r²SCAN run on Cu (Fm-3m), Ru-Cl pair (Ru on Cu's site and Cl on Cu's site), 108-site supercell, 2.38 Å apart, on lattice sites 2.53 Å apart, sharing 4 host neighbours finished: shortest Cl-Cu distance = 2.56 Å, displacement of Cl off the lattice site = 0.13 Å